First-principles data

* La3As2Bi (No. 164): MACE-MPA-0 (machine-learned potential) Voigt–Reuss–Hill shear modulus 34.24 GPa, Young's modulus (Voigt–Reuss–Hill average) 84.97 GPa, elastic stiffness coefficient c11 95.32 GPa, elastic stiffness coefficient c12 27.22 GPa, elastic stiffness coefficient c13 39.29 GPa, elastic stiffness coefficient c33 89.67 GPa
* TaVN2 (P321): PET-OMAD-S (machine-learned potential) ΔHf -1.23 eV per atom